Computed values

At the LC-ωPBE-D3(BJ)/SMD//B3LYP-D4 level, H3O⁺ attack on Si(SiH3)3-SiH3 (a molecular model of silicon) in water with hydrolysis of the Si–Si bond (microsolvated by 3 additional H2O, c(etchant) = 1 mol/L, dissociative path) (remark: this method missed its lab check; probably too high, as the hydronium must stay beside the bond) shows a G(reactant complex) − G(separated reactants) at 25 °C of 33.7 kJ/mol, a Gibbs energy of the first transition state relative to the separated reactants (Si-Si breaks and 2 H transfers, 25 °C) of 216.9 kJ/mol, a Gibbs free energy of the intermediate (bond cleaved, nothing in its place) relative to the separated reactants at 25 °C of 184.5 kJ/mol, a free energy of the Si–O bond-forming/H-transfer transition state TS2 at 25 °C relative to the reactants at infinite separation of 196.2 kJ/mol and a G_rel of the product complex (25 °C, reference: infinitely separated reactants) of 18.1 kJ/mol.

At the ωB97M-V/SMD//B3LYP-D4 level, the aqueous oxidation of the Ge-Ge bond of GeH(GeH3)(OH)-GeH3 (a cluster model of germanium) by H2O2 with HF (3 further explicit waters, etchant at 1 mol/L, its parts already together, multistep oxidation) (remark: this method missed its lab check) shows a G(reactant complex) − G(separated reactants) at 25 °C of 16.7 kJ/mol, a ΔG(separated reactants → intermediate adduct) at 25 °C of 21.4 kJ/mol, a G_rel of TS2 (Ge–O formation + Ge–Ge scission + O–O scission + H transfer, 25 °C, zero at isolated reactants) of 134.8 kJ/mol and a G_rel of the product complex (25 °C, reference: infinitely separated reactants) of -361.1 kJ/mol.

At the LC-ωPBE-D3(BJ)/SMD//B3LYP-D4 level, HF-induced splitting of Si(GeH3)2(OH)-GeH3 (SiGe model cluster) at its Si–Ge bond with H3O⁺ as co-reactant under aqueous conditions (3 extra explicit H2O, [preassociated etchant] = 1 M, associative mechanism) (remark: this method missed its lab check) shows a G(reactant complex) − G(separated reactants) at 25 °C of 17.0 kJ/mol, a relative Gibbs energy of TS1 (Si-F bond forming and H transfer, 25 °C, separated reactants taken as zero) of 39.5 kJ/mol, a ΔG(INT1, adduct) at 25 °C relative to separated reactants of 35.0 kJ/mol, a Gibbs energy of the Si–Ge cleavage/H-transfer transition state TS2 at 25 °C relative to the reactants at infinite separation of 127.2 kJ/mol, a second-intermediate free energy referenced to the free reactants (bond broken, entering group bonded to the centre, 25 °C) of 107.9 kJ/mol and a G_rel of the product complex (25 °C, reference: infinitely separated reactants) of -65.7 kJ/mol.

According to LC-ωPBE-D3(BJ)/SMD//B3LYP-D4, the aqueous cleavage of the Ge-H bond of GeH3-H by F⁻ with NH4⁺ (3 extra explicit H2O, [preassociated etchant] = 1 M, direct route, no adduct) (remark: this method missed its lab check) has a G(reactant complex) − G(separated reactants) at 25 °C of 28.2 kJ/mol, a relative Gibbs free energy of the TS for Ge–F formation, Ge–H cleavage and H transfer at 25 °C (separated reactants = 0) of 155.0 kJ/mol and a G_rel of the product complex (25 °C, reference: infinitely separated reactants) of 49.0 kJ/mol.

According to DLPNO-CCSD(T)/CBS//B3LYP-D4 plus ωB97M-V/SMD solvation, the aqueous cleavage of the Ge-O bond of Ge(OH)3-OSiH3 (a cluster model of SiGe's oxide) by HF2⁻ (no further explicit waters, etchant at 1 mol/L, associative path) (remark: this method missed its lab check; with so few waters the separated reactants lie too high, so the etchant seems too reactive) has a G(reactant complex) − G(separated reactants) at 25 °C of -3.3 kJ/mol, a Gibbs free energy of the first transition state (Ge-F bond formation) relative to the separated reactants at 25 °C of 7.3 kJ/mol, a ΔG(separated reactants → intermediate adduct) at 25 °C of 2.2 kJ/mol, a Gibbs energy of the Ge–O cleavage/H-transfer transition state TS2 at 25 °C relative to the reactants at infinite separation of 28.3 kJ/mol and a G_rel of the product complex (25 °C, reference: infinitely separated reactants) of -19.1 kJ/mol.